Simulation summary

Task: estimate the CHGNet 0.3.0 (machine-learned potential) result for MgCd3Mn4O8 (P3m1) (remark: not the ground state).
Answer: mean atomic volume 15.0 Å3/atom

Q: What does LAK give for ZnGeO₂ (P4mm, no. 99) (remark: doubtful)?
A: The harmonic average of the effective mass of holes over crystal directions is 0.922 m0.

Task: estimate the r²SCAN result for Ba3NAs (Pm-3m) (+1% uniaxial strain along [111], other dimensions held) (remark: without LO-TO splitting).
Answer: maximum zone-center phonon frequency (no LO-TO splitting) 117 cm-1

Task: estimate the PET-OMat-S (machine-learned potential) result for Al₃Sb₂As (I4̄m2, no. 119).
Answer: bulk elastic modulus 54 GPa